formula; case; method; remark; ⟨d_NN⟩ around Be [Å]; Be off-center displacement [Å]; mean nearest-neighbour distance at the substitution site in the pristine host [Å]
Si (Fd-3m) with Be on 3.12% of the Si sites (1.5×10²¹ cm⁻³); periodic array of neutral dopants, at the undoped r2SCAN lattice, site symmetry -43m; r²SCAN; not checked against measurements; 2.249; 0.00; 2.357